Computed values

rMS-RPBEl gives MnSiN₂ (P6₃/mmc) (same cell size and shape as MnCN₂) an average DOS within approximately ±0.2 eV of the Fermi level of 0.319 states/eV per atom and a largest on-site spin moment of 3.459 Bohr magnetons.